Simulation summary

Ag4 Cu1 In1 (Cm), neutral In vacancy (VIn) (13-fold site), 36-atom supercell
functional: DFT-HSE06
density of states within about 0.4 eV of the Fermi energy: 0.238 states/eV per atom

Au1 Ge1 Zn1 (F-43m), Mg incorporated on the Zn sublattice (MgZn), 1 of 8 replaced
functional: DFT-r2SCAN
density of states within about 0.4 eV of the Fermi energy: 0.270 states/eV per atom

C1 Cr1 Ga1 Ta1 (P-3m1), Ge incorporated on the C sublattice (GeC) (next to 6 Cr), 1 of 8 replaced
functional: DFT-r2SCAN
remark: doubtful: the cells may be in different spin or electronic states, so their differences needn't come from the stated change
density of states within about 0.4 eV of the Fermi energy: 0.474 states/eV per atom

Ga2 Ru1 Y6 (P31m)
functional: DFT-r2SCAN
remark: doubtful: the average over energy may be far from the value at the Fermi level itself, and can even change the other way
density of states within about 0.4 eV of the Fermi energy: 0.889 states/eV per atom

D019 WCo3, Al incorporated on the W sublattice (AlW), 1 of 6 replaced
functional: DFT-r2SCAN
density of states within about 0.4 eV of the Fermi energy: 0.703 states/eV per atom
electron spin polarization in an energy window around EF: -26.95 %
total spin moment ms of the cell: 8.744 μ_B
maximum atom-resolved spin moment: 0.699 μ_B

Ca1 Fe2 Ni3 (P6/mmm)
functional: DFT-PBEsol
density of states within about 0.4 eV of the Fermi energy: 0.806 states/eV per atom
electron spin polarization in an energy window around EF: -58.60 %
maximum atom-resolved spin moment: 2.703 μ_B

Al8 Cu3 Ru1 (Pm-3m), Fe incorporated on the Al sublattice (FeAl), 1 of 32 replaced
functional: DFT-HSE06
density of states within about 0.4 eV of the Fermi energy: 0.324 states/eV per atom
electron spin polarization in an energy window around EF: -3.58 %
total spin moment ms of the cell: 3.262 μ_B
maximum atom-resolved spin moment: 3.460 μ_B

C1 N1 Nb1 Zr1 (P3m1), O incorporated on the N sublattice (ON), 25% O doping
functional: DFT-r2SCAN
density of states within about 0.4 eV of the Fermi energy: 0.302 states/eV per atom

tetragonal Nb4N3, Mg incorporated on the Nb sublattice (MgNb) (5-fold site), 12.5% Mg doping
functional: r2SCAN+D3(BJ)
density of states within about 0.4 eV of the Fermi energy: 0.338 states/eV per atom

Ta8 V1 (I4/mmm)
functional: HISS
density of states within about 0.4 eV of the Fermi energy: 1.116 states/eV per atom

Ge2 Sc3 (R-3), neutral Sc vacancy (VSc) (13-fold site), 30-atom supercell
functional: DFT-PBEsol
density of states within about 0.4 eV of the Fermi energy: 0.726 states/eV per atom

Al8 Cr4 Yb1 (I4/mmm), Co incorporated on the Cr sublattice (CoCr), 12.5% Co doping
functional: DFT-PBEsol
remark: doubtful
density of states within about 0.4 eV of the Fermi energy: 1.391 states/eV per atom
electron spin polarization in an energy window around EF: -5.76 %
total spin moment ms of the cell: 5.108 μ_B
maximum atom-resolved spin moment: 1.571 μ_B

Sc4Ni3Sn (C2/m)
functional: DFT-HSE06
density of states within about 0.4 eV of the Fermi energy: 0.503 states/eV per atom

Nb1 Pt3 (I4/mmm), neutral Nb vacancy (VNb), 36-atom supercell
functional: r2SCAN+SOC
density of states within about 0.4 eV of the Fermi energy: 0.609 states/eV per atom

Sc4SeS3 (Cmmm), Cl substituting for S (site 1 of 2), 1 in 12
functional: DFT-HSE06
density of states within about 0.4 eV of the Fermi energy: 0.381 states/eV per atom

YCo4Ga8 (I4/mmm)
functional: DFT (LDA)
density of states within about 0.4 eV of the Fermi energy: 0.732 states/eV per atom

2H-NbSe2, S incorporated on the Se sublattice (SSe), 1 of 16 replaced
functional: r2SCAN+D3(BJ)
remark: doubtful: the cells may differ in a second way, such as a distortion that only some of them made, so their differences needn't come from the stated change
density of states within about 0.4 eV of the Fermi energy: 0.647 states/eV per atom

Ag5 Al4 Cu1 (Pm), neutral Ag vacancy (VAg) (site 5 of 5), 40-atom supercell
functional: DFT-PBEsol
density of states within about 0.4 eV of the Fermi energy: 0.257 states/eV per atom

B2 NiAl (Pm-3m), Ir incorporated on the Al sublattice (IrAl), 1 of 16 replaced
functional: WC
density of states within about 0.4 eV of the Fermi energy: 0.447 states/eV per atom

Bi3 Ca5 O1 (Fmmm), W incorporated on the Bi sublattice (WBi) (9-fold site), 1 of 12 replaced
functional: HSE12s
density of states within about 0.4 eV of the Fermi energy: 0.249 states/eV per atom

Mg2La (P63/mmc), Al substituting for Mg (site 1 of 2), 1 in 24
functional: r2SCAN+SOC
density of states within about 0.4 eV of the Fermi energy: 0.953 states/eV per atom

Ta2CrWN2 (P4mm)
functional: HISS
density of states within about 0.4 eV of the Fermi energy: 0.227 states/eV per atom
excess enthalpy over a mechanical mixture of P4/nmm TaCrN and P4/nmm TaWN: -38.26 meV atom⁻¹

La3 Ni8 Y1 (Cm), neutral La vacancy (VLa) (next to 1 La, 12 Ni and 3 Y), 36-atom supercell
functional: HSE12s
density of states within about 0.4 eV of the Fermi energy: 0.441 states/eV per atom

Al3 Ga8 (C2/m)
functional: DFT (LDA)
density of states within about 0.4 eV of the Fermi energy: 0.370 states/eV per atom